| Crystal | Case | Method | Remark | C_Q(¹⁷O) [MHz] |
|---|---|---|---|---|
| amorphous InGaZnO4 with a low mass density of 4.75 g cm⁻³ | O atom (bonded to 1 In and 2 Ga; 3.15 Å from the defect) at interstitial H (charge -1; as a hydroxyl; nearest metals Zn at 2.4 Å, Zn at 2.4 Å, Zn at 2.5 Å, Zn at 2.5 Å and Ga at 2.6 Å) | HSE06 on r2SCAN geometries | such values missed their lab check; a learned potential made the glass; it may ionize in a larger cell; metals trap two of the electrons, and in HSE06 such forms are almost never as stable as charge +1 | 4.13 |